{"compound": "hydroxylated m-ZrO₂(-111) at a bridging OH coverage of 4.5 nm⁻²", "system": "surface Zr atom (bonded to 6 O, and to N of the adsorbate; 1.6 Å below the adsorbate-free surface's top heavy atom) beside intact adsorbed imidazole, coverage 0.75 per nm²", "method": "r2SCAN ΔSCF on r2SCAN+rVV10 geometries", "remark": "its lab check passed, but had no case like this; its calibration, in a metal, may not carry over; less sure for a transition metal in a compound", "Zr 3d5/2 binding energy (referenced to the vacuum level of the adsorbate-free surface, calibrated to one measured line) [eV]": 185.84}